compound, symmetry, functional, result
TlS2AtO8, No. 12, r2SCAN, electric field gradient (EFG) V_zz at thallium nuclei -6.64 ×10²¹ V/m²; Tl quadrupolar asymmetry parameter η_Q 0.29; electric field gradient (EFG) V_zz at sulfur nuclei -5.29 ×10²¹ V/m²; S quadrupolar asymmetry parameter η_Q 0.43; magnitude of e²qQ/h at the S site 8.87 MHz; position of the highest-frequency peak in the sulfur NQR spectrum 4.57 MHz
Nb3NiC, Cmcm, r2SCAN, electric field gradient (EFG) V_zz at nickel nuclei -6.76 ×10²¹ V/m²; Ni quadrupolar asymmetry parameter η_Q 0.08; magnitude of e²qQ/h at the Ni site 26.5 MHz; position of the highest-frequency peak in the nickel NQR spectrum 13.2 MHz; electric field gradient (EFG) V_zz at carbon nuclei -0.12 ×10²¹ V/m²; C quadrupolar asymmetry parameter η_Q 0.35
NbS, No. 109, r2SCAN, electric field gradient (EFG) V_zz at niobium nuclei 2.38 ×10²¹ V/m²; Nb quadrupolar asymmetry parameter η_Q 0.39; magnitude of e²qQ/h at the Nb site 18.4 MHz; position of the highest-frequency peak in the niobium NQR spectrum 3.03 MHz; electric field gradient (EFG) V_zz at sulfur nuclei 1.51 ×10²¹ V/m²; S quadrupolar asymmetry parameter η_Q 0.64
MnCuTlS3, No. 11, r2SCAN, electric field gradient (EFG) V_zz at thallium nuclei -5.14 ×10²¹ V/m²; Tl quadrupolar asymmetry parameter η_Q 0.61; electric field gradient (EFG) V_zz at copper nuclei -2.47 ×10²¹ V/m²; Cu quadrupolar asymmetry parameter η_Q 0.88; magnitude of e²qQ/h at the Cu site 13.1 MHz; position of the highest-frequency peak in the copper NQR spectrum 7.36 MHz
K6SrI8, Fm-3m, r2SCAN+rVV10, electric field gradient (EFG) V_zz at potassium nuclei 0.27 ×10²¹ V/m²; K quadrupolar asymmetry parameter η_Q 0.63; magnitude of e²qQ/h at the K site 0.399 MHz; position of the highest-frequency peak in the potassium NQR spectrum 0.213 MHz; electric field gradient (EFG) V_zz at strontium nuclei 0.00 ×10²¹ V/m²
La2PdIn3, Pmm2, r2SCAN, electric field gradient (EFG) V_zz at palladium nuclei 16.0 ×10²¹ V/m²; Pd quadrupolar asymmetry parameter η_Q 0.19; magnitude of e²qQ/h at the Pd site 256 MHz; position of the highest-frequency peak in the palladium NQR spectrum 76.2 MHz
RhMoTiZr, No. 99, r2SCAN, electric field gradient (EFG) V_zz at zirconium nuclei -0.75 ×10²¹ V/m²; Zr quadrupolar asymmetry parameter η_Q 0.00; magnitude of e²qQ/h at the Zr site 3.20 MHz; position of the highest-frequency peak in the zirconium NQR spectrum 0.960 MHz; electric field gradient (EFG) V_zz at titanium nuclei 0.20 ×10²¹ V/m²; Ti quadrupolar asymmetry parameter η_Q 0.00
La4SnGeO, Cmcm, r2SCAN, electric field gradient (EFG) V_zz at tin nuclei 4.14 ×10²¹ V/m²; Sn quadrupolar asymmetry parameter η_Q 0.56; electric field gradient (EFG) V_zz at germanium nuclei 3.82 ×10²¹ V/m²; Ge quadrupolar asymmetry parameter η_Q 0.46; magnitude of e²qQ/h at the Ge site 18.1 MHz; position of the highest-frequency peak in the germanium NQR spectrum 2.96 MHz
BaAg2SnSe4, Ama2, r2SCAN+rVV10, electric field gradient (EFG) V_zz at silver nuclei -6.15 ×10²¹ V/m²; Ag quadrupolar asymmetry parameter η_Q 0.83; electric field gradient (EFG) V_zz at barium nuclei 6.32 ×10²¹ V/m²; Ba quadrupolar asymmetry parameter η_Q 0.58; magnitude of e²qQ/h at the Ba site 36.1 MHz; position of the highest-frequency peak in the barium NQR spectrum 19.0 MHz
SnAl2Y, No. 123, r2SCAN, electric field gradient (EFG) V_zz at tin nuclei 16.6 ×10²¹ V/m²; Sn quadrupolar asymmetry parameter η_Q 0.00
PbTlLiCl6, No. 163, r2SCAN+rVV10, electric field gradient (EFG) V_zz at lead nuclei -0.80 ×10²¹ V/m²; Pb quadrupolar asymmetry parameter η_Q 0.00; electric field gradient (EFG) V_zz at chlorine nuclei 13.1 ×10²¹ V/m²; Cl quadrupolar asymmetry parameter η_Q 0.59; magnitude of e²qQ/h at the Cl site 25.9 MHz; position of the highest-frequency peak in the chlorine NQR spectrum 13.7 MHz
Mg3Ni2, R-3, r2SCAN, electric field gradient (EFG) V_zz at nickel nuclei -1.30 ×10²¹ V/m²; Ni quadrupolar asymmetry parameter η_Q 0.37; magnitude of e²qQ/h at the Ni site 5.11 MHz; position of the highest-frequency peak in the nickel NQR spectrum 2.61 MHz